DFT results

crystal  space group  functional  remark  result
LiMn4Ga8  No. 139  DFT (r2SCAN)  the magnetic order is undecided  maximum atomic magnetic moment μ_max 2.77 μB; Js 0.61 T; absolute spin polarisation at the Fermi level 17 %; magnetic energy difference ΔE = E_other − EFM (lowest-energy other order) 1 meV per magnetic atom
Fe2OBr4  No. 12  r2SCAN+U  -  maximum atomic magnetic moment μ_max 3.51 μB; Js 0.00 T; magnetic energy difference ΔE = E_other − EFM (lowest-energy other order) -197 meV per magnetic atom